LDA predicts that a bilayer of H-MoSTe (Te-Mo-S from the bottom) on H-MoSTe (S-Mo-Te from the bottom) in AbA AcA stacking (sites lettered from the bottom, anions in capitals) (remark: not checked against measurements) has a relative energy with respect to AbA BaB stacking of 87.68 meV per unit cell and a vertical separation between the closest atomic planes of neighboring layers of 4.159 Å.